DFT results

Formula & Space group & System & observed & Functional & Remark & Result \\
\hline
BaAl2S4 & Ama2 & - & BaAl2S4 (cubic, Pa-3): band gap 4.1 eV & HSE & - & computed Eg (direct) 4.78 eV \\
cubic ITl & Fm-3m & - & ITl (Cmcm): band gap 2.79 eV & HSE & - & computed Eg (direct) 2.75 eV \\
monoclinic CuF6KMn & C2/c & - & - & r2SCAN+U & - & computed Eg (direct) 1.46 eV \\
tetragonal AuF5Li2 & P4/ncc & - & - & r²SCAN & - & computed Eg (direct) 2.19 eV \\
MgMn2F6 & C2/m & - & - & GGA-PBE & - & computed Eg (direct) 2.34 eV \\
hexagonal Ag4Na2SSe2 & P-6m2 & - & - & r²SCAN & - & computed Eg (direct) 0.52 eV \\
Li5FeO4 & Aea2 & - & - & GGA-PBE & - & computed Eg (direct) 1.41 eV \\
monoclinic BBe2F2NaO3 & C2 & - & - & HSE & - & computed Eg (direct) 7.92 eV \\
rhombohedral GeMn2O6Ru & R3 & - & - & r2SCAN+U & - & computed Eg (direct) 0.36 eV \\
chalcopyrite AgTe2Tl & - & - & - & HSE & - & computed Eg (direct) 0.11 eV; density 6.69 g cm⁻³; formation energy with respect to competing phases 7 meV per atom \\
orthorhombic CCl2Li6 & Immm & - & - & HSE & - & computed Eg (direct) 1.36 eV \\
orthorhombic CsCu2S4V & Ama2 & - & - & HSE & - & computed Eg (direct) 2.31 eV \\
Be4SiN4 & P63mc & - & - & r²SCAN & - & computed Eg (direct) 4.05 eV \\
tetragonal BeGa2S4 & I-42m & - & - & HSEsol & - & computed Eg (direct) 3.42 eV; density 3.50 g cm⁻³; formation energy with respect to competing phases -19 meV per atom \\
monoclinic CaHf4Lu2N4S6 & Pm & spin-unpolarized & - & HSE & - & computed Eg (direct) 1.41 eV; density 7.37 g cm⁻³ \\
monoclinic Fe4O7Tl2 & Cm & - & - & r²SCAN & - & computed Eg (direct) 0.93 eV \\
monoclinic MgMnNa3O5 & Cm & - & - & r²SCAN & - & computed Eg (direct) 0.22 eV \\
beta-O5PV & Pnma & - & - & r2SCAN+U & - & computed Eg (direct) 2.18 eV \\
tetragonal Cl2Cs & I4/mmm & - & - & HSE & - & computed Eg (direct) 3.39 eV \\
monoclinic La3SbTe3 & C2 & - & - & r²SCAN & - & computed Eg (direct) 0.84 eV \\
orthorhombic Cs5CuSe3 & Pmm2 & - & - & GGA-PBE & - & computed Eg (direct) 1.45 eV \\
Ba5Te3I4 & C2/m & - & - & HSE & - & computed Eg (direct) 2.85 eV \\
tetragonal F5MnRb2 & P4/mmm & - & - & HSE & - & computed Eg (direct) 4.10 eV; density 3.39 g cm⁻³ \\
RbNdTe4 & P4/nbm & - & - & HSE & 4f levels left out & computed Eg (direct) 1.58 eV \\
triclinic BC2ClSr & P1 & - & - & HSE & - & computed Eg (direct) 0.72 eV \\
monoclinic Ag2KS2Tl & Pm & - & - & HSE & - & computed Eg (direct) 2.03 eV \\
cubic S4Y2Zn & Fd-3m & - & - & r²SCAN & - & computed Eg (direct) 1.09 eV \\
InGeAsSe & P-3m1 & - & - & HSE & - & computed Eg (direct) 0.86 eV \\
CsFeCrF6 & Imma & - & - & r2SCAN+U & - & computed Eg (direct) 1.86 eV \\
tetragonal CrCs2F4 & P4/mmm & - & - & HSE & - & computed Eg (direct) 4.27 eV; density 3.64 g cm⁻³ \\
Zr2TeBr6 & C2/m & - & - & HSE & - & computed Eg (direct) 1.87 eV \\
monoclinic I3Nb & C2/m & - & - & HSE & - & computed Eg (direct) 1.06 eV \\